According to r2SCAN+rVV10, the reaction SiH2Cl2 → SiH2Cl* + Cl* (dissociative adsorption) on bare α-Al2O3(0001) (1.37 nm² cell) has a highest occupied orbital energy E_HOMO of the unreacted slab (vacuum level at zero) of -6.70 eV, a slab ε_LUMO referenced to the vacuum level (before reaction) of -1.34 eV and an outward dipole change Δμ per cell (TS − initial surface) of -0.36 e Å.
According to r2SCAN+rVV10, the reaction O-SnBr3* + NH3 → O-SnBr2(NH2)* + HBr (co-reactant's ligand exchange; following O-H* + SnBr4 → O-SnBr3* + HBr; the grafted Sn is bonded to one O of the surface) on low-cristobalite SiO₂(101) carrying 4.9 single (Q³) SiOH groups per 100 Å² (1.63 nm² cell) has a highest occupied orbital energy E_HOMO of the unreacted slab (vacuum level at zero) of -8.02 eV, a slab ε_LUMO referenced to the vacuum level (before reaction) of -3.98 eV and an outward dipole change Δμ per cell (TS − initial surface) of -0.10 e Å.